First-principles data

According to r2SCAN-D4/SMD//B3LYP-D4 with no outer waters, the aqueous conversion of [La(NO3)(OH)(H2O)6]⁺ (distorted dodecahedral, singlet, ligand bound by 1 O) to [La(NO3)(OH)(H2O)4]⁺ (pentagonal bipyramidal, singlet, ligand bound by 2 O) (balanced by liquid water; ligand, in any protonation state: nitrate) (remark: not checked against measurements) has a standard Gibbs energy change at 25 °C of -3.0 kJ/mol.
At the LDA level, polar orthorhombic (Pca21) Hf₀.₅Zr₀.₅O₂ with Sc on 12.5% of the cation sites and compensating vacancies on 3.12% of the O sites (Hf₁₄Zr₁₄Sc₄O₆₂ SQS (one configuration), (001) film strained biaxially by +2%, collective polarization reversal with role reversal of polar and spacer layers) (remark: the same calculation in r2SCAN+rVV10 missed its lab check; real films switch at far lower fields) shows an intrinsic E_c from the steepest slope of the path (forward) of 24.1 MV/cm and a backward intrinsic coercive field (maximum-slope estimate from the switching path) of 14.0 MV/cm.
At the r2SCAN+rVV10//rev-vdW-DF2 level, the reaction N2H4* → 2 NH2* on Rh(111) precovered with 1.9 (Cp) per nm² (1.57 nm² cell) (remark: not checked against measurements; the slab's lower magnetic state isn't used) shows a reaction energy with each species adsorbed separately of -1.49 eV.
According to r2SCAN on HSE06 geometries, the complex formed by a Zn-for-Al substitution and a vacant Al site in sapphire (Al₂O₃) (charge -2, spin 1, about C1 symmetry, nucleus: O with 4 Al at 1.85 to 2.08 Å, 2.29 Å from the atom with the most spin) has a ¹⁷O quadrupole coupling constant of 3.22 MHz and an atomic spin population (Voronoi partitioning) of 0.133 electrons.
According to r2SCAN+rVV10//rev-vdW-DF2, the dissociation of adsorbed Ti(CH₃)Cl₃ into adsorbed Ti(CH₂)Cl₃ and adsorbed H on the Al-terminated (110) surface of Al₃Ti precovered with 17.1 H per nm² (A = 1.4 nm²) (remark: the same calculation in rev-vdW-DF2 missed its lab check on clean surfaces' barriers; the search may have missed a lower arrangement of the layer; a lower path may have been missed) has an intrinsic activation energy of the surface step, from the adsorbed reactant of 1.24 eV.
At the optB86b-vdW on r2SCAN geometries level, Pd migration by the vacancy mechanism in MoN [Pnma] (on Mo's site, paired with a vacancy of Mo, axes b < c < a, rich limits set by the pure elements or spontaneous vacancies, ignoring other compounds) (remark: the same calculation in r2SCAN missed its lab check; the perfect host can distort, which makes this less sure; a structure wasn't relaxed in its final electronic state; diffusion in real samples may be far faster) shows an activation energy for diffusion including vacancy formation in the molybdenum-rich limit of 3.62 eV and an activation energy for diffusion including vacancy formation in the nitrogen-rich limit of 2.54 eV.
According to rev-vdW-DF2, ZrSSe on PtSe₂ with the Se plane at the interface (Se-Zr-S upward), AbC BcA stacking (stacking order: bottom → top, anions: uppercase, in-plane lattices: strained to match) (remark: not checked against measurements) has a theoretical VBM–CBM gap of 0.43 eV.
At the one-shot HSE06 on r2SCAN+rVV10 orbitals and geometries level, c-CeO₂(100) (fluorite, Fm-3m, free-standing slab, 6 cation layers) (29 Å² surface cell, 3 HF added to each of the top and bottom faces) (remark: not checked against measurements; some molecules are loosely bound and turn easily; sensitive to the arrangement of H; the k-mesh can miss a band edge) shows an energy from the valence band maximum to the vacuum level (average of both surfaces) of 8.29 eV.
According to LAK on r2SCAN geometries, GaAlAs2 (P-4m2) with Cd on 12.5% of the Al sites (1.4×10²¹ cm⁻³) (ordered alloy, periodic array of neutral dopants, at the undoped r2SCAN lattice, no spin-orbit coupling) (remark: not checked against measurements) has an E_F depth below E_V (undoped host in the RBA, same hole density p) of 0.285 eV and a density of states at the Fermi energy for a rigid-band model of the pristine host with equal hole density of 7.7e+21 per eV per cm³.
According to r2SCAN+rVV10, a shorted capacitor of wurtzite Al0.67Sc0.33N (0001) on Pt(111) and under Hf-ended HfN(111) (8 cation planes thick, ordered alloy with zigzag chains of the rarer cation, fcc Pt and rock-salt HfN strained to fit the film, abrupt single-domain model, polarized away from the top interface) (remark: not checked against measurements) has an out-of-plane polarization change ΔP_z from the layered hexagonal phase to the film-center structure at zero field of 112.9 μC/cm2, a displacement field D in the middle of the film of 116.8 μC/cm2, a relative change in out-of-plane lattice spacing from bulk to film center at the same in-plane lattice of 0.7 % and an average out-of-plane polar off-centering of cations relative to anions in the bulk of 0.50 angstrom.
At the DD-RSH-CAM level, Ga on Mo's site in 2H-MoTe2 [P63/mmc] (remark: this charge state isn't settled) shows a d_NN(Ga–Te) at q = -2 of 2.74 angstrom and a displacement of Ga from the lattice site in charge state -2 of 0.12 angstrom.
According to PBEsol ΔSCF on HSE06 geometries, a Si atom (bonded to 4 O at 1.60 to 1.62 Å; 3.4 Å from the defect's centre; 4.1 Å into the amorphous SiO2 from the interface) at interstitial H (charge +1; 3.3 Å into the amorphous SiO2 from the interface) in a stack of a-Al₂O₃/a-SiO₂ stack (remark: atoms' shifts narrowly missed their lab check; one small model of the interface; the frozen core made Si's shifts 12% too large in test molecules) has a Si 2p binding energy shift relative to the average inside the defect-free amorphous SiO₂ of 0.74 eV, a Si 2p initial-state shift with respect to the average binding energy in the interior of the amorphous SiO₂ without the defect of 0.79 eV and a final-state shift ΔE_FS(Si 2p) vs. the mean line inside a-SiO₂ without the defect of -0.05 eV.
At the PBEsol on r2SCAN+rVV10 geometries level, a shorted capacitor of polar (Pca21) Hf0.5Zr0.5O2 (001) between Si-ended CoSi2(001) electrodes (8 cation planes thick, ordered alloy, fluorite-type CoSi2 strained to fit the film, abrupt single-domain model, polarization counted from cubic fluorite, with 1/2 N added for each outermost cation at its top interface, polarized toward the top interface) (remark: not checked against measurements; the electrode is strained by up to 5.1%) shows a change in electron barrier height at the top interface relative to the stoichiometric interface of -0.47 eV.
According to r2SCAN, P on Si's site next to P on Si's site in alpha-quartz SiO2 [P3221] (net spin 0 μB at charge +2 and 1 μB at charge +1) (remark: one charge is never the lowest (negative U); the pair isn't bound at some charges) has an offset ΔQ of the potential energy curve minima for charge states +2 and +1 of 5.38 amu^½ Å and a maximum displacement of any atom between the q = +2 and q = +1 geometries of 0.62 angstrom.
At the RPBE ΔSCF on r2SCAN+rVV10 geometries level, a C atom (bonded to 3 H and C) of intact adsorbed Pt(MeCp)Me3 on uncovered (0001) face of cobalt (adsorbed at a surface density of 1.19 × 10¹⁴ per cm²) (remark: not checked against measurements; at best metastable, as a reacted form is lower) shows a core-level C 1s binding-energy shift (relative to C bonded to 3 H and C in gaseous Pt(MeCp)Me3, after adding the adsorbate-free surface's work function) of -0.81 eV.
At the r2SCAN level, interstitial H in amorphous In-Y-O with an In/Y atomic ratio of 5/1 (charge +1 (hydroxyl), O–In bond lengths 2.19, 2.22 and 2.24 Å, H to next O 1.55 Å) (remark: a learned potential made the glass; this method's wavenumbers just missed their lab check) shows a harmonic wavenumber of the O–H stretching mode of 2710 1/cm, a r(O–H) of 1.015 angstrom and a Bader atomic charge of H of 0.61 e.
At the optB88-vdW//rev-vdW-DF2 level, the reaction CH3OH* → CH2OH* + H* on Ir(111) precovered with 1.9 (EtCp) per nm² (1.61 nm² cell) (remark: the same calculation in rev-vdW-DF2 missed its lab check on clean surfaces' barriers; it binds differently on the clean surface; the clean surface's cell may differ in width) shows an E_TS(covered) − E_TS(clean), both relative to the gas phase of 0.07 eV.
At the r2SCAN+rVV10 level, the band of the Ga-O stretch of OH bonded to Ga and In (2 modes per cell) at the reacting site after the step O-GaMe2* + H2O → O-GaMe(OH)* + CH4 (earlier: GaMe3 binds at O-H and loses Me as CH4) on amorphous InGaZnO₄ surface with 6.9 OH groups per nm² (simulation cell of 1.2 nm²) (remark: one small patch, and a learned potential made the glass; the product may have lower forms) shows a d_avg of the bonds involved in the stretching mode of 1.908 angstrom, a k_∥ (Cartesian, interatomic, along the bond) of 9.5 eV/Å² and a contrib. of named motion to band of 42 %.
At the HSE06 on r2SCAN geometries level, an In atom (bonded to 5 O; to 6 O without the defect; 2.36 Å from the defect) at an O vacancy (charge 0; the missing O was bonded to 3 In and 1 Ga; nearest metals In at 1.9 Å, In at 2.1 Å, In at 2.4 Å, Ga at 2.4 Å and Ga at 3.7 Å) in amorphous In-Ga-Zn oxide (In:Ga:Zn = 3:2:1) (remark: such values missed their lab check, which had only other elements; a learned potential made the glass; it may ionize in a larger cell) shows a ¹¹⁵In nuclear quadrupole coupling constant (C_Q) of 244 MHz.
At the harmonic transition-state theory on rev-vdW-DF2 level, CH₂C(CH)NH* → CH₂C(CH)N* + H* on Al/Cu-terminated θ-CuAl₂(101) (remark: this method missed its lab check on barriers; a pose that displaces a surface atom is lower) shows a lg(k_fwd/s⁻¹) at 200 °C of 3.7, a lg(k_fwd/s⁻¹) at 300 °C of 5.3 and a lg(k_fwd/s⁻¹) at 400 °C of 6.5.
According to r2SCAN, a Ga atom (bonded to 4 O; 3.96 Å from the defect) at interstitial H (charge +1; as a hydroxyl; nearest metals In at 2.4 Å, In at 2.6 Å, In at 2.6 Å, In at 2.8 Å and In at 2.9 Å) in amorphous oxide of In and Ga in the atomic ratio 3:1 (remark: not checked against measurements; a learned potential made the glass; without the cell's charged background, about 0.2 eV higher per unit of positive charge; with the core hole its sign may differ) has a Ga 1s BE shift (initial state only) vs. mean Ga BE of the defect-free film of 0.41 eV and an initial-state ΔBE(Ga 1s) vs. the same atom without the defect of 0.17 eV.
According to r2SCAN, the L10 TiAl(101) / 7 atomic planes of N-terminated rock-salt TiN(111) / L10 TiAl(101) junction (bottom to top, 2:4:2 surface-cell matching, strain up to 4%, close-packed rows parallel, leads aligned) (remark: an idealized interface) has a TiAl/TiN interfacial spacing (TiAl underneath) of 1.19 angstrom, a shortest Al-N contact at the bottom TiN-on-TiAl interface of 2.00 angstrom, a shortest Al-Ti contact at the bottom TiN-on-TiAl interface of 2.96 angstrom, a shortest Ti-N contact at the bottom TiN-on-TiAl interface of 2.05 angstrom and a shortest Ti-Ti distance (between the lower TiAl and the TiN) of 2.95 Å.
At the HSE06 (relaxed in HSE06) level, amorphous indium gallium oxide (2:1 In:Ga) with one O replaced by Cl (on the site of a host O formerly bound to In (2.08 Å), In (2.14 Å), In (2.15 Å) and In (2.40 Å)) (remark: a learned potential made the glass; not checked against measurements; one site in one model) shows a Fermi level, counted upwards from the conduction band minimum, at which the ion takes two electrons and parts into a neutral O vacancy and a distant ion (charge +1) of 0.44 eV.
According to HSE06, oxygen interstitial near the interface between orthorhombic Hf₀.₅Zr₀.₅O₂(100) and amorphous Al₂O₃ (0.6 Å into the orthorhombic Hf0.5Zr0.5O2 from interface 1, bonded to 1 Al + 1 Hf + 1 O + 1 Zr at charge +2, bonded to 1 Al + 1 Hf + 1 Zr at charge -2) (remark: one site in one model; a metastable level; this method missed its lab check; includes rebonding) has an optical (+1 → 0) transition level above the o-Hf₀.₅Zr₀.₅O₂ VBM of 2.81 eV, a lattice relaxation energy following the vertical +1 → 0 transition of 1.87 eV and a total mass-weighted displacement, +1/0 of 17.4 amu^½ Å.